First-principles data

Crystal & Symmetry & Functional & Calculated band gap [eV] \\
\hline
B$_{2}$Ba$_{2}$CaO$_{6}$ & C2/m & hybrid DFT (HSE06) & 5.89 \\